DFT results

Compound  Symmetry  System  Theory  Remark  Result
orthorhombic BN (boron nitride)  Fmm2, orthorhombic  freestanding sheet, 1 monolayer  r2SCAN meta-GGA  doubtful: it includes the strain energy of another functional's geometry  formation energy -1.40 eV per atom
orthorhombic HfSiO₄ (hafnium silicate)  Cmmm, orthorhombic  substitutional Sb impurity at the Si site (SbSi), site fraction 1/4  mBJ  doubtful  net spin magnetization integrated over the cell 0.251 μB; largest on-site spin moment 0.079 μB
trigonal GaBN₂ (112̄0)  P3m1, trigonal  film 4.3 angstroms in thickness  GGA-PBEsol  -  electron affinity χ 3.76 eV
RuNiSi2  P21  -  GGA-PBEsol  -  frequency of the lowest Γ-point optical mode (negative values denote imaginary frequencies) 145.1 1/cm